Calculated properties

## bare AlN(10-10), surface Al atom (bonded to 3 N, and to Cl of the adsorbate; 0.1 Å above the adsorbate-free surface's top heavy atom) beside reacted BCl3 (split into BCl2 (on Al and N) and Cl (on Al)), coverage 1.08 per nm²
r²SCAN ΔSCF on r²SCAN+rVV10 geometries results
remark: its lab check passed, but had no case like this; other products may be lower
XPS chemical shift of Al 2p3/2 from the substrate component: 0.17 eV
Al 2p3/2 initial-state shift vs. the substrate line: 0.01 eV
final-state relaxation term in BE(Al 2p3/2) − BE(substrate Al 2p3/2): 0.16 eV

## amorphous SiO2 with 4.1 OH per 100 Å² of surface, reaction O-H* + MoO2Cl2 → O-MoO2Cl* + HCl at a full inhibitor layer of methanesulfonic acid (bound by MeSO3H + OH* → CH3SO3* + H2O; 3.4 per nm²), less one molecule per cell,, surface cell area 1.45 nm², p = 10 Pa
transition-state theory on r²SCAN+rVV10 results
remark: not checked against measurements; one patch of a glass that a learned potential made; the slab has a lower form; with estimated vibrations
Ea(from adsorbed state, 400 °C) in the Arrhenius rate law: 0.83 eV
base-10 logarithm of the Arrhenius A factor for reaction from the adsorbed precursor state in s⁻¹ at 400 °C: 11.6
base-10 logarithm of the unimolecular rate constant from the adsorbed state in s⁻¹ at 400 °C: 5.4
common logarithm of the rate coefficient for the reverse process (per second) at 400 °C: 12.7
log10 of the reaction probability at 400 °C: -6.8

## a-HfO2 with an areal fluorine density of 6.7×10¹⁴ cm⁻², reaction Hf(hfac)2* + F* + Hhfac(g) → Hf(hfac)3* + HF(g) at a top Hf atom (originally bonded to 5 F and 1 O), A = 1.19 nm² per surface cell
ωB97M-V//r²SCAN+rVV10 results
remark: not checked against measurements; a state may be metastable; crowded by its periodic images; one patch of a glass that a learned potential made; the surface is metastable, as it has a lower form
energy of reaction for ligand uptake: -0.03 eV

## non-crystalline Si3N4 with 4.3 surface NH2 and 4.3 surface NH per square nanometer, reaction W(CO)6 → W(CO)5* + CO, surface cell area 1.16 nm², p = 10 Pa
transition-state theory on optB88-vdW//r²SCAN+rVV10 results
remark: r2SCAN+rVV10 missed its lab check on sticking probabilities; its edge-sharing tetrahedra may be unusually reactive; one patch of a glass that a learned potential made; the slab has a lower form; with estimated vibrations
log10(net TOF / s⁻¹) at 150 °C, without competing reactions: -8.4
log10(net TOF / s⁻¹) at 250 °C, without competing reactions: -6.9
log10(net TOF / s⁻¹) at 350 °C, without competing reactions: -5.9
log10(net TOF / s⁻¹) at 450 °C, without competing reactions: -5.1

## amorphous InGaZnO4 (cooled at 270 K/ps), Zn atom (bonded to 4 O; to 5 O without the defect; 3.91 Å from the defect) at an O vacancy (charge 0; the missing O was bonded to 1 In, 1 Ga and 2 Zn; nearest metals Zn at 1.8 Å, Ga at 1.9 Å, In at 2.0 Å, Zn at 2.5 Å and Zn at 3.7 Å)
LAK on r²SCAN geometries results
remark: such values missed their lab check; a learned potential made the glass
⁶⁷Zn NQCC (C_Q): 28.1 MHz

## an N vacancy near the interface of Si3N4 on Si(001), 3.2 Å into the amorphous Si3N4 from interface 1, at a site bonded to 3 Si
hybrid DFT (HSE06) results
remark: one site in one model; this method missed its lab check
a_iso (29Si, atom with the most spin, q = 0): -1072.4 MHz

## SiH4/anatase-TiO2(001), clean surface, non-dissociative adsorption, θ = 0.78 nm⁻²
r²SCAN+rVV10 results
remark: the real surface's reconstruction is left out; at best metastable, as a reacted form is lower in r2SCAN+rVV10
Q_Bader(adsorbate), net: 0.28 e
shift in the local vacuum level above the surface upon adsorption: 0.22 eV

## otherwise clean silicon (001)-(2×1) surface, reaction Cl* + H* → HCl(g) (recombinative desorption) at facing atoms of two dimer rows (Si-Cl and Si-H), lateral cell area of 2.36 nm²
HSE06-D3(BJ)//r²SCAN+rVV10 results
remark: r2SCAN+rVV10 missed its lab check on barriers; a spin crossing wasn't calculated; a state with two lone dangling bonds may have a lower, spin-polarized form
forward reaction barrier, Ea,fwd: 2.21 eV
backward barrier from the adsorbed products: 0.06 eV
maximum uphill energy along the full pathway through desorption, from any state to any later one: 2.60 eV

## clean α-Al2O3(0001) surface, Si atom (bonded to O and 3 C) of intact adsorbed SiMe3(OMe), θ = 0.73 nm⁻²
HSE06 ΔSCF on r²SCAN+rVV10 geometries results
remark: its lab check passed, but had no case like this; at best metastable, as a reacted form is lower
Si 2p3/2 binding energy (referenced to the vacuum level of the adsorbate-free surface, calibrated to one measured line): 106.82 eV

## N_i at the Σ9(221)[1-10] STGB in RuAl (CsCl type), GB solute coverage = 3.75 atoms nm⁻²
DFT (r2SCAN) results
minimum N–Al separation: 1.90 Å
minimum N–Ru separation: 1.99 Å
Bader-analysis charge state of the nitrogen solute (negative = electrons gained): -1.68 e
dilation normal to the GB plane relative to the clean GB: 0.21 Å

## Ni diffusion within the Σ5 symmetric tilt grain boundary with (210) boundary plane and [001] tilt axis in fcc Ag
DFT (PBEsol) results
remark: the same calculation in r2SCAN missed its lab check; may depend on the cell's width
relative stability of the Ni interstitial/interstitialcy (energy above the lowest-energy Ni state there): 0.19 eV

## cubic Ta in Im-3m, No. 229, Ni interstitial migration
DFT (r2SCAN) results
remark: this method missed its lab check
height of the highest saddle point above the substitutional configuration of the diffusing atom: 2.38 eV